| Compound | System | Method | Shortest adsorbate–surface S–Cu distance [Å] |
|---|---|---|---|
| H₂S(ads) on clean Cu(100) | molecularly adsorbed at 0.99 per nm² | vdW-DF2 | 2.60 |